Computed values

Task: estimate the r2SCAN with a full core hole result for an O atom (neighbours In at 2.08 Å (which has 5 O), In at 2.16 Å (6 O), In at 2.17 Å (6 O), In at 2.50 Å (6 O)) in amorphous InGaZnO_x (In/Ga/Zn molar ratio 4/1/1) (no defects, quench #2, broadening = 1 eV, energy calibrated to expt. ZnO peak) (remark: such values missed their lab check; a learned potential made the glass).
Answer: O K-edge onset energy (σ = 0.25 Mb) 531.29 eV, center of gravity of the O K-edge absorption from 528 to 548 eV 538.21 eV, O K-edge XANES peak energy (peak 1 of 2) 533.5 eV and O K-edge photoabsorption peak location (no. 2 of 2) 538.8 eV

Q: What does LAK with a full core hole on r2SCAN geometries give for an O atom (neighbours Zn at 1.93 Å (which has 4 O), Zn at 1.96 Å (4 O), Zn at 2.00 Å (4 O), In at 2.26 Å (6 O)) in amorphous InZnO_x (In/Zn = 1/3) (no defects, quench #3, broadening = 1 eV, energy calibrated to expt. ZnO peak) (remark: such values missed their lab check; a learned potential made the glass)?
A: The O K-edge onset energy (σ = 0.25 Mb) is 532.06 eV, the center of gravity of the O K-edge absorption from 528 to 548 eV is 538.53 eV, the O K-edge XANES peak energy (peak 1 of 3) is 533.8 eV, the O K-edge photoabsorption peak location (no. 2 of 3) is 536.1 eV and the O K-edge photoabsorption peak location (no. 3 of 3) is 539.7 eV.

Q: What does r2SCAN with a full core hole give for an O atom (neighbours Ga at 1.83 Å (which has 4 O), In at 2.07 Å (6 O), In at 2.13 Å (6 O)) in amorphous form of InGaZnO4 (sample from quench run 8, no defects, structurally rearranged to lower energy, line broadening of 1 eV, absolute energy scale set by the measured peak of ZnO) (remark: such values missed their lab check; a learned potential made the glass)?
A: The O K-edge onset energy (σ = 0.25 Mb) is 531.70 eV, the center of gravity of the O K-edge absorption from 528 to 548 eV is 538.60 eV, the O K-edge XANES peak energy (peak 1 of 3) is 533.0 eV, the O K-edge photoabsorption peak location (no. 2 of 3) is 535.0 eV and the O K-edge photoabsorption peak location (no. 3 of 3) is 538.7 eV.

Task: estimate the r2SCAN with a full core hole result for an O atom (neighbours Ga at 1.86 Å (which has 4 O), Zn at 1.93 Å (4 O), In at 2.28 Å (5 O), In at 2.63 Å (4 O); 2.73 Å from the defect) at an O vacancy (charge 0; the missing O was bonded to 2 In and 2 Zn; nearest metals In at 1.8 Å, In at 2.2 Å, Zn at 2.4 Å, Zn at 3.0 Å and Zn at 3.4 Å) in amorphous InGaZnO_x (In/Ga/Zn molar ratio 1/1/4) (broadened by 1 eV, energy scale aligned to the experimental peak of ZnO) (remark: such values missed their lab check; a learned potential made the glass; it may ionize in a larger cell).
Answer: O K-edge onset energy (σ = 0.25 Mb) 531.61 eV, center of gravity of the O K-edge absorption from 528 to 548 eV 537.85 eV, O K-edge XANES peak energy (peak 1 of 2) 534.7 eV and O K-edge photoabsorption peak location (no. 2 of 2) 544.0 eV

Task: estimate the r2SCAN with half a core hole result for an O atom (neighbours In at 2.10 Å (which has 5 O), In at 2.15 Å (6 O), In at 2.26 Å (6 O)) in amorphous In2O3 (defect-free, quenched sample 2, 1 eV broadening, energy scale calibrated to ZnO's measured peak) (remark: such values missed their lab check; a learned potential made the glass).
Answer: O K-edge onset energy (σ = 0.25 Mb) 530.62 eV, center of gravity of the O K-edge absorption from 528 to 548 eV 537.87 eV, O K-edge XANES peak energy (peak 1 of 3) 533.2 eV, O K-edge photoabsorption peak location (no. 2 of 3) 537.6 eV and O K-edge photoabsorption peak location (no. 3 of 3) 543.3 eV

Task: estimate the r2SCAN with a full core hole result for an O atom (neighbours Ga at 1.80 Å (which has 4 O), Ga at 2.06 Å (6 O), In at 2.11 Å (5 O); 3.51 Å from the defect) at an O vacancy (charge 0; the missing O was bonded to 1 In, 1 Ga and 2 Zn; nearest metals Zn at 1.6 Å, Zn at 1.7 Å, In at 2.1 Å, Ga at 2.9 Å and Ga at 3.7 Å) in amorphous In-Ga-Zn oxide (In:Ga:Zn = 1:1:2) (1 eV broadening, energy scale calibrated to ZnO's measured peak) (remark: such values missed their lab check; a learned potential made the glass; includes a lasting rearrangement of the glass).
Answer: O K-edge onset energy (σ = 0.25 Mb) 531.77 eV, center of gravity of the O K-edge absorption from 528 to 548 eV 538.74 eV, O K-edge XANES peak energy (peak 1 of 4) 533.4 eV, O K-edge photoabsorption peak location (no. 2 of 4) 535.4 eV, O K-edge photoabsorption peak location (no. 3 of 4) 539.9 eV and O K-edge XANES peak energy (peak 4 of 4) 546.7 eV

Task: estimate the LAK with a full core hole on r2SCAN geometries result for an O atom (neighbours In at 2.05 Å (which has 5 O), In at 2.11 Å (5 O), In at 2.14 Å (4 O); 3.02 Å from the defect) at an O vacancy (charge 0; the missing O was bonded to 1 In and 2 Ga; nearest metals In at 1.6 Å, Ga at 1.7 Å, Ga at 2.9 Å, In at 3.1 Å and Zn at 3.4 Å) in amorphous InGaZnO_x (In/Ga/Zn molar ratio 1/2/1) (broadened by 1 eV, energy scale aligned to the experimental peak of ZnO) (remark: such values missed their lab check; a learned potential made the glass; includes a lasting rearrangement of the glass).
Answer: O K-edge onset energy (σ = 0.25 Mb) 530.85 eV, center of gravity of the O K-edge absorption from 528 to 548 eV 538.44 eV, O K-edge XANES peak energy (peak 1 of 4) 532.0 eV, O K-edge photoabsorption peak location (no. 2 of 4) 534.0 eV, O K-edge photoabsorption peak location (no. 3 of 4) 538.1 eV and O K-edge XANES peak energy (peak 4 of 4) 539.8 eV

Task: estimate the LAK with a full core hole on r2SCAN geometries result for an O atom (neighbours In at 2.09 Å (which has 5 O), In at 2.15 Å (6 O), In at 2.24 Å (6 O)) in amorphous In-Ga-Zn oxide (In:Ga:Zn = 2:1:2) (defect-free, quenched sample 3, 1 eV broadening, energy scale calibrated to ZnO's measured peak) (remark: such values missed their lab check; a learned potential made the glass).
Answer: O K-edge onset energy (σ = 0.25 Mb) 531.12 eV, center of gravity of the O K-edge absorption from 528 to 548 eV 537.93 eV, O K-edge XANES peak energy (peak 1 of 2) 533.6 eV and O K-edge photoabsorption peak location (no. 2 of 2) 536.9 eV